- NiAs-type chromium monotelluride, (10-10) surface, 14.0 Å thin film: PBEsol WF 4.53 eV
- w-boron nitride, biaxially strained by +1.5% in the (0001) plane: PBE cell parameter a 2.594 Å, unit cell dimension c 4.217 Å [experiment: unstrained BN (w-BN, P63mc): a = 2.55, c = 4.213 Å (298 K, X-ray structural analysis)]
- ordered In0.4Ga0.2Al0.4As in R3m, No. 160, (11-20) surface, 8.3 Å thin film: r2SCAN mean distance to the closest neighbouring atom 2.489 Å, z_max − z_min of the slab's atomic positions 7.173 Å, minimum interatomic distance 2.417 Å
- rock-salt tantalum carbide in Fm-3m, No. 225, (1 1 0) surface, 11.1 Å thin film: PBEsol (remark: doubtful: it includes the strain energy of another functional's geometry) surface energy 3.63 J/m² [experiment: TaC (phase not stated): mean surface energy 1.29 J/m² (1373 K)]
- ordered In0.5Ga0.5AlO3 in Cm, No. 8, point defect Zn(Al) (site 2 of 2), site fraction 1/6: LDA (remark: doubtful) net μ_spin per cell 0.000 μ_B, maximum spin magnetic moment on a single atom 0.000 μ_B
- Cs3Cu2AuZr3N6 in C222: PBEsol average distance between Au and its 4 nearest neighbours 2.286 Å
- TiNiSi2 in Pmn2_1, No. 31, (1 0 0) surface, 9.5 Å thin film: PET-MAD-S 1.6 (machine-learned potential) surface energy 1.61 J/m²
- antifluorite diberyllium boride, point defect Va(Be)^{0}, 48-atom supercell: PBE mean outward NN displacement Δr around the defect 0.006 Å, greatest distance moved by any host atom 0.051 Å
- ordered Mg0.5Zn0.5Sn0.5Ge0.5O3 in R3, No. 146: MACE-MPA-0 (machine-learned potential) G_H 68.83 GPa, VRH Young's modulus 179.8 GPa, single-crystal elastic constant C11 298.3 GPa, single-crystal elastic constant C12 130.6 GPa, single-crystal elastic constant C13 82.30 GPa, single-crystal elastic constant C33 229.1 GPa
- ordered Sc0.5In0.5N in C2/m, No. 12, (1 0 0) surface, 13.7 Å thin film: PBEsol surface energy 1.03 J/m²
- ordered Ga0.5Al0.5P0.75Sb0.25 in R3m, No. 160, point defect As(Sb), site fraction 1/4: LDA cell parameter a 3.930 Å, unit cell dimension c 38.58 Å, mean dopant–neighbour distance over the 4 closest atoms 2.414 Å, change in average atomic volume -1.587 %
- α-lead dioxide, point defect O(i)^{0}, 24-atom cell, Pb-rich growth conditions: PBEsol formation energy E_f 3.04 eV
- 2H-silver, (11-20) surface, 4.4 Å thin film: rev-vdW-DF2 (remark: doubtful) DOS near E_F (about ±0.2 eV) 0.315 states/eV per atom
- Bi2SbGaTe6 in Cm, No. 8: rev-vdW-DF2 heat of formation -0.17 eV atom⁻¹
- zinc selenide, (1 1 0) surface, 6.1 Å thin film: Stillinger-Weber (force field) surface energy 0.95 J/m² [experiment: surface energy 0.6 J/m² ((110) face, fracture energy, fracture experiments)]
- PtCu2Al2, slab model of the (001) surface, ~13 Å thick ({110} of the parent tetragonal lattice), outermost Cu replaced by Co: PBE mean distance to the closest neighbouring atom 2.487 Å, vertical distance between the top and bottom atoms 11.71 Å, substituent–host nearest-neighbor distance in the film 2.359 Å
- wurtzite CdSe in P63mc, neutral Se vacancy, 36-atom cell, Cd-rich: LAK (remark: doubtful: it includes the strain energy of another functional's geometry) formation energy E_f 1.04 eV
- cotunnite-type stannous chloride in Pnma, No. 62, point defect Ga(Sn), site fraction 1/8: rev-vdW-DF2 cell parameter a 7.813 Å, b 4.302 Å, unit cell dimension c 9.174 Å, mean dopant–neighbour distance over the 7 closest atoms 2.869 Å, change in average atomic volume -0.848 %
- In2AlSbAs2 in I-4m2, neutral Al vacancy, under -3% of biaxial strain in the (001) plane (on the ordered crystal's own axes), 30-atom cell: PBE+D3(BJ) (remark: doubtful) net μ_spin per cell 0.001 μ_B, maximum spin magnetic moment on a single atom 0.000 μ_B
- ordered AlP0.25As0.75 in Pmm2, No. 25, point defect Ge(P), -2.4% (001) epitaxial strain, dopant fraction 1/4: PBEsol cell parameter a 3.889 Å, b 7.780 Å, unit cell dimension c 5.789 Å, mean dopant–neighbour distance over the 4 closest atoms 2.421 Å, change in average atomic volume 0.728 %
- CaBe2Ge2 in P4/nmm, No. 129, (1 0 0) surface, 3.9 Å thin film: LDA surface energy 1.13 J/m²
- Pd2AuAgCu2Sn2 in Pm, No. 6: WC heat of formation -0.17 eV atom⁻¹
- HfSSe in P6_3mc, No. 186, atomically thin sheet, 1-layer slab: PBE+D3(BJ) calculated direct gap E_g,dir 1.259 eV
- HfSeTe in P3m1, No. 156, point defect Va(Se)^{0}, 27-atom cell, chemical potentials of the pure elements: rev-vdW-DF2 formation energy E_f 3.80 eV